Simulation summary

PET-OMAD-S+D3(BJ) (machine-learned potential) run on SrTlO6I (No. 149), -2% uniaxial strain along [1-100] finished: total energy per atom referenced to zero strain = 1.727 meV atom⁻¹, stress along the uniaxial loading direction (positive for tension) = -1.764 GPa
PET-MAD-S 1.6 (machine-learned potential) run on Zn3Ga2Se6 (No. 146), -1% biaxial strain in the (10-10) plane finished: total energy per atom referenced to zero strain = 1.461 meV atom⁻¹, half-trace of the in-plane stress tensor (compression negative) = -0.970 GPa